First-principles data

* iron cobalt nickel boride (Fe3Co4NiB4) in Amm2: LDA density of states within about 0.4 eV of the Fermi level 1.047 states/eV per atom, spin polarisation near the Fermi level -28.78 %, largest spin moment on one atom 1.826 μB
* Hf6Al2N in Fm-3m: HSE06 (remark: doubtful: it includes the strain energy of another functional's geometry) energy of formation -0.56 eV per atom
* ordered AgAlS1.5Te0.5 in C2: GGA-PBEsol mean electronic relative permittivity 6.937, long-wavelength refractive index (mean over directions) 2.634
* Ga2STe2 in Imm2: GGA-PBEsol energy of formation -0.39 eV per atom
* Ru-Rh-Co compound Ru2Rh2Co3 in R3m, (11-20) face, 6.5 Å film: r²SCAN (remark: doubtful) work function 4.41 eV
* Ag-Pd-Zn-Al compound Ag8PdZnAl2 in Cm, close pair: r²SCAN shortest distance between the two Pd atoms 2.893 Å
* Pd7InSb2As2 in C2/m: HISS density of states within about 0.4 eV of the Fermi level 0.247 states/eV per atom
* ordered In0.25Ga0.75As0.125Sb0.875 in P1, Mg_In (site 2 of 2), 1 in 6: r²SCAN substitution energy -0.02 eV
* ordered ZnS0.25Se0.5Te0.25 in Amm2: r²SCAN hole mass (harmonic mean over directions) 0.277 m_e
* IrNi2 in I4/mmm, Pt substituting for Ir, 20% Pt: OFR2 (remark: doubtful) net spin moment of the cell 3.923 μB, largest spin moment on one atom 0.335 μB
* Zn6S2SeTe3 in Cm, neutral O_i, 36-atom cell, from the pure elements: HSE06 (remark: doubtful: it includes the strain energy of another functional's geometry) defect formation energy -0.19 eV
* BaMnAs2O8 in C2/m, neutral H interstitial, 36-atom cell: HSE06 (remark: not the ground state) largest shift of a host atom 0.437 Å